DFT results

## molybdenite (MoS<sub>2</sub>) [P6<sub>3</sub>/mmc], complex formed by selenium on the sulfur site and rhenium on the molybdenum site, 2H stacking, cell parameters taken from experiment, defect charge +1
r2SCAN meta-GGA results
remark: such values missed their lab check, which had only other elements
initial-state ΔBE(S 2p) vs. defect-free crystal (single atom at r = 4.1 Å from defect center): 0.35 eV

## cluster of 4 Sn atoms on bare CoSi<sub>2</sub>(111) ending in Si-Co-Si, lowest in energy among the heaped or upright isomers
r2SCAN+rVV10 results
minimum intra-cluster Sn-Sn bond length: 2.89 angstrom
shortest interatomic distance to Co in the surface: 2.57 angstrom
sum of the Bader charges of the cluster atoms: 0.89 e
cluster-projected net spin moment, Hirshfeld scheme: 0.0 Bohr magnetons
cluster–support adhesion energy, E<sub>adh</sub> (gas-phase cluster fixed in the adsorbed geometry as reference, positive for binding): 8.00 eV

## aqueous cleavage of the Zn-O bond of Zn(OH)(H2O)2-OGa(OH)2(H2O) (a cluster model of an oxide of In, Ga, Zn or Sn, such as IGZO or ITO) by HF with H3O⁺, pathway with the new ligand coordinating to the metal first, 3 additional explicit waters, preformed etchant complex at 1 mol/L
ωB97M-V/SMD//B3LYP-D4 results
remark: this method missed its lab check; includes the metal's uptake of water; the metal may hold too few waters; forms with a further bridge, which can be much lower, were left out
Gibbs free energy of association of the separated reactants into the reactant complex at 25 °C: -89.6 kJ/mol
relative Gibbs energy of TS1 (Zn-F formation, 25 °C, separated reactants taken as zero): -58.5 kJ/mol
free energy at 25 °C of the intermediate with the bond unbroken and a new non-aqua ligand on the metal centre, relative to the isolated reactants: -83.7 kJ/mol
G(product complex) − G(separated reactants) at 25 °C: -79.8 kJ/mol

## amorphous In-Zn-O with In:Zn = 1:2, O atom (neighbours Zn at 1.95 Å (which has 4 O), Zn at 1.97 Å (4 O), In at 2.17 Å (5 O), In at 2.48 Å (6 O)), pristine structure from quench run 6
r2SCAN ΔSCF results
remark: not checked against measurements; a learned potential made the glass
O 1s chemical shift in binding energy, referenced to the average of all O sites in the defect-free film: -0.30 eV